DFT results

Formula, Space group, Case, Functional, Remark, "Change in relaxed work of separation per P atom (bulk-to-surface segregation energy, negative if embrittling) [eV]", Relative change in relaxed work of separation with respect to the pure crystal [%]
hexagonal Ru, "P63/mmc, No. 194", "decohesion at a (0001) layer of phosphorus atoms substituting for ruthenium, 3.95 P atoms/nm² (1 per 4 primitive surface cells), charge-neutral supercell, cleaved between atomic layers 2.13 Å apart", r2SCAN+rVV10 on r2SCAN geometries, the same calculation in r2SCAN missed its lab check, -1.80, -17.4